Computed values

[r²SCAN] As in Si(001) at −3.9% strain under H at Δμ = −0.22 eV: surface formation energy = 0.511 J/m2, chemical potential for surface clearing = -1.03 eV, mean value of the surface stress = 1.05 N/m, distance to the nearest boundary in the phase diagram = 0.12 eV, energy change upon segregation ΔE_seg = -0.905 eV
[VASP (PBE)] Si impurity in strained Ge(001) under Sb (ε = +1.6%, Δμ_Sb = −0.05 eV): surface formation energy = 0.263 J/m2, chemical potential for surface clearing = -0.641 eV, mean value of the surface stress = 0.367 N/m, distance to the nearest boundary in the phase diagram = 0.59 eV
[our DFT code (r²SCAN)] P impurity in strained Ge(001) under Cl (ε = +3.5%, Δμ_Cl = 0 eV): surface formation energy = 0.227 J/m2, mean value of the surface stress = -0.0733 N/m, distance to the nearest boundary in the phase diagram = 0.84 eV, energy change upon segregation ΔE_seg = -0.290 eV